{"formula": "alpha-quartz silicon(IV) oxide", "case": "substitutional Zr impurity at the Si site next to a substitutional Zr impurity at the Si site, N↑ − N↓ equivalent to 0 μB at q = 0 and 1 μB at q = -1, higher-lying local minimum at q = 0", "xc": "DD-r2SCAN", "remark": "the same atoms are lower as another defect; the pair isn't bound at some charges; such values missed their lab check", "emission linewidth at 0 K for hole capture by the -1 charge state [eV]": 0.65}
{"formula": "(0001)-oriented hexagonal La2O3 with a hydroxylated surface carrying 10.0 OH sites per nm²", "case": "O atom (in C7H12NOZr; bonded to H and Zr; accepting 2 H bonds from O) of the adsorbed product of the step O-Zr(C5H5)(NMe2)2* + H2O → O-Zr(C5H5)(NMe2)(OH)* + HNMe2 (earlier: ZrCp(NMe2)3 binds at O-H and loses NMe2 as HNMe2), coverage 0.83 × 10¹⁴ cm⁻²", "xc": "HSE06 ΔSCF on r2SCAN+rVV10 geometries", "remark": "its lab check passed, but had no case like this; one of several forms of this termination; the surface is metastable, as it has a lower form; the product may have lower forms; a little less sure, as it converged slowly", "O 1s binding energy (referenced to the vacuum level of the adsorbate-free surface, calibrated to one measured line) [eV]": 534.50}
{"formula": "shorted ZrO2-based FeCAP (Pca21 phase, (001) orientation) with WSi2(001) electrodes terminated by silicon", "case": "8 cation planes thick, tetragonal WSi2 strained to fit the film, abrupt single-domain model, polarization counted from cubic fluorite, polarized from bottom to top, with one O moved from the film's outermost layer into the electrode at the top interface, one per 53 Å², neutral cell, planes counted from the interface that the polarization points away from", "xc": "r2SCAN+rVV10", "remark": "not checked against measurements", "layer-averaged cation Bader charge (cation layer 7) [e]": 2.67, "layer-averaged cation Bader charge (cation layer 8) [e]": 2.26}
{"formula": "bare (100)-oriented ZrN surface", "case": "ordered monolayer of the carboxylic acid C7H6O2 (R-COOH → RCOO* + ½ H2, R = phenyl), areal density 4.77 nm⁻², 2-molecule supercell", "xc": "optB88-vdW on rev-vdW-DF2 geometries", "remark": "not checked against measurements", "ΔE_rxn per molecule (vs uncoated surface + gas, negative if favourable) [eV]": -3.67}
{"formula": "NH2* → NH* + H* over Ru(10-15) with a NH precoverage of 8.9 per nm²", "case": "lateral cell area: 1.35 nm²", "xc": "harmonic transition-state theory on optB88-vdW//rev-vdW-DF2", "remark": "the same calculation in rev-vdW-DF2 missed its lab check on clean surfaces' barriers; the layer rearranges into a higher form than its reference, and a lower one may exist", "log10 of the reverse rate constant in s⁻¹ at 300 °C, per site at unit coverages": 4.3}
{"formula": "GaN(10-10) (clean surface)", "case": "O atom (bonded to H and C; donating an H bond to N) of intact adsorbed HCOOH, coverage 1.01 × 10¹⁴ cm⁻²", "xc": "HSE06 ΔSCF on r2SCAN+rVV10 geometries", "remark": "its lab check passed, but had no case like this; at best metastable, as a reacted form is lower", "O 1s binding energy (referenced to the vacuum level of the adsorbate-free surface, calibrated to one measured line) [eV]": 536.82}
{"formula": "nickel", "sg": "Fm-3m", "case": "S_i migration, ferromagnetically ordered", "xc": "r2SCAN on rescaled RPBE geometries", "remark": "not checked against measurements; this functional tends to overestimate metals' moments", "migration barrier for 3D diffusion without ZPE correction [eV]": 1.06, "E_m for 3D diffusion (incl. RPBE ZPE) [eV]": 1.04}
{"formula": "HfZrO4", "sg": "Pc", "case": "La on Zr's site next to Y on Zr's site, polar orthorhombic phase, Hf and Zr in alternate (001) planes, charge -1, spin 1/2, about C1 symmetry, nucleus: Y with 8 O at 2.14 to 2.92 Å, part of the defect, 2.23 Å from the atom with the most spin", "xc": "DFT-HSE06", "remark": "this charge is never the stable one; the isotropic part lacks core polarization", "⁸⁹Y principal hyperfine coupling constant (smallest in magnitude) [MHz]": 7.12, "⁸⁹Y hyperfine A-tensor eigenvalue of second-largest magnitude [MHz]": 8.33, "largest-magnitude principal component of A(⁸⁹Y) [MHz]": 8.77}
{"formula": "carborundum", "sg": "P6_3mc", "case": "Sc_Si at a 30° Si-core Shockley partial on the (0001) basal plane, 4H polytype, Burgers vector 1/3⟨1-100⟩, line along ⟨11-20⟩, glide plane (0001), core structure: glide set, with its core atoms paired along the line, one defect per 12.3 Å of line", "xc": "DFT-r2SCAN", "nearest-neighbor distance of Sc in bulk, q = -1 [Å]": 2.11, "Löwdin charge of Sc in the bulk, charge state -1 [e]": 1.06}
{"formula": "wurtzite BeO doped with 41.7% Zn on the cation sites", "case": "zero stress, single Be28Zn20O48 SQS, homogeneous polarization switching via the nonpolar h-BN-like phase", "xc": "DFT-PBEsol", "remark": "not checked against measurements", "energy barrier to polarisation reversal, ΔE_b [meV per formula unit]": 248.7, "relative energy of the reversed state (initial state = 0, dopants not redistributed) [meV per formula unit]": 0.3}
{"formula": "tantalum disilicide", "sg": "P6_222", "case": "substitutional La impurity at the Si site, rich limits from the elemental reference phases or the onset of spontaneous vacancy formation, neglecting secondary compound phases", "xc": "PBEsol on r2SCAN geometries", "remark": "not checked against measurements", "defect formation energy of dissolved La, Ta-rich chemical potentials, bulk La reference [eV]": 4.16, "defect formation energy of dissolved La, Si-rich chemical potentials, bulk La reference [eV]": 5.03}
{"formula": "amorphous oxide with a metal composition of In:Ga:Zn = 1:1:2", "case": "O atom (bonded to 1 In, 1 Ga and 2 Zn at 1.86 to 2.32 Å), undefected host, quenched structure no. 7", "xc": "LAK on r2SCAN geometries", "remark": "such values missed their lab check; a learned potential made the glass", "¹⁷O quadrupole coupling constant (C_Q) [MHz]": -2.01}
{"formula": "gas-phase ion-pair formation e⁻ + VCl3(SMe) → VCl2(SMe)⁺ (rearranged) + Cl⁻ + e⁻", "xc": "CCSD(T)//ωB97X-D3(BJ)", "remark": "not checked against measurements; some of this molecule's thresholds have a large triples correction", "E_th (thermochemical, 0 K) [eV]": 8.33}
{"formula": "alpha-aluminum(III) oxide", "case": "interstitial N, total magnetization (μB): 1 for q = +2, 2 for q = +1", "xc": "HISS", "remark": "the same atoms are lower as another defect", "ΔQ (+2/+1) [amu^½ Å]": 3.82, "largest single-atom relaxation between charge states +2 and +1 [Å]": 0.62}
{"formula": "h-BN", "sg": "P63/mmc", "case": "B on N's site next to B on N's site, at the measured lattice, charge 0", "xc": "DFT-r2SCAN", "remark": "such values missed their lab check", "initial-state N 1s core-level shift ΔE_B with respect to the perfect crystal for the atom at 2.4 Å from the defect centre [eV]": -0.76, "initial-state N 1s core-level shift ΔE_B with respect to the perfect crystal for the atom at 2.6 Å from the defect centre [eV]": -0.15, "initial-state N 1s core-level binding-energy shift relative to the perfect crystal, averaged over 2 atoms 3.3 Å from the defect center [eV]": -0.04, "initial-state N 1s core-level binding-energy shift relative to the perfect crystal, averaged over 2 atoms 3.4 Å from the defect center [eV]": 0.20, "initial-state N 1s core-level binding-energy shift relative to the perfect crystal, averaged over 2 atoms 3.6 Å from the defect center [eV]": 0.39}
{"formula": "the reaction N(CH3)2* → CH3NCH2* + H* on Al-terminated Al3Ti(110) precovered with 11.4 C per nm²", "case": "1.4 nm² cell", "xc": "rev-vdW-DF2", "remark": "not checked against measurements; the surface itself rearranges; an adsorbed state may be short-lived; may include a further rebuilding of the surface", "ΔE of reaction with adsorbates at infinite separation [eV]": 0.45}